Computed values

K4AuCuAsP [Cm], at 2 GPa | HSE06 | lattice constant a 7.481 Å | lattice constant b 9.713 Å | lattice constant c 5.790 Å | density 4.127 g/cm³ | mean distance to the nearest neighbour 2.800 Å | shortest distance from K to its first shell of neighbours 3.288 Å
TaNb₄N₅ [R3̄m], external pressure of 4.5 GPa | r²SCAN | lattice constant a 3.106 Å | lattice constant c 38.01 Å | density 9.765 g/cm³ | mean distance to the nearest neighbour 2.186 Å | shortest distance from Ta to its first shell of neighbours 2.166 Å | longest distance from Ta to its first shell of neighbours 2.166 Å
silver gallium sulfide (AgGaS₂) [P3m1] | HSE06 | lattice constant a 3.576 Å | lattice constant c 6.856 Å | density 5.288 g/cm³ | mean distance to the nearest neighbour 2.446 Å | shortest distance from Ag to its first shell of neighbours 2.440 Å | longest distance from Ag to its first shell of neighbours 2.690 Å; vs lab value: AgGaS2 (chalcopyrite, I-42d): density = 4.72 g/cm³ (X-ray)
TiCo₄Pt [F4̄3m], (111) plane strained biaxially by -1.5% | GGA-PBEsol | lattice constant a 6.548 Å | density 11.33 g/cm³ | mean distance to the nearest neighbour 2.427 Å | shortest distance from Co to its first shell of neighbours 2.286 Å | longest distance from Co to its first shell of neighbours 2.352 Å | strain normal to the (111) plane 1.462 %